Calculated properties

| Crystal | Symmetry | System | Theory | Remark | Result | observed |
|---|---|---|---|---|---|---|
| ordered Sn₀.₁Si₀.₄Ge₀.₅ | I4̄m2, tetragonal | neutral silicon interstitial (Siᵢ), calculated in a cell of 30 atoms | r²SCAN | - | maximum atomic displacement in the host lattice 0.152 angstrom | - |
| tetragonal perovskite BTO | - | neutral titanium on the barium site (Ti_Ba), calculated in a cell of 40 atoms | PBEsol | doubtful: the moment doesn't fit the electron count, so bands are partly filled on this k-mesh | total spin moment m_s of the cell 1.108 μ_B; maximum site-projected spin moment 0.761 μ_B | - |
| Nb₂SC MAX phase | P6₃/mmc, hexagonal | substitutional nitrogen on the carbon site (N_C), 1 out of 8 | MACE-MPA-0 (machine-learned potential) | - | ΔE_sub -0.78 eV | - |
| TiSiC₂ | R3m, rhombohedral | - | PBEsol | - | static dielectric constant 20.0 | - |
| ordered HfSe₁.₅Te₀.₅ | P3m1, trigonal | neutral hydrogen interstitial (Hᵢ), calculated in a cell of 24 atoms | PBE | doubtful | mean density of states in a window of roughly ±0.4 eV centred on E_F 0.169 states/eV per atom | - |
| SnCd₂SSe₂ | P3m1, trigonal | - | SCAN | doubtful | mean density of states in a window of roughly ±0.4 eV centred on E_F 0.058 states/eV per atom | - |
| ScAl3C3 | P63/mmc | - | PBE | - | lattice parameter a 3.361 angstrom; length of lattice vector c 16.79 angstrom | a = 3.355, c = 16.776 Å |
| 2H-NbSe2 | P63/mmc | - | LDA (VWN) | - | mean density of states in a window of roughly ±0.2 eV centred on E_F 0.938 states/eV per atom | - |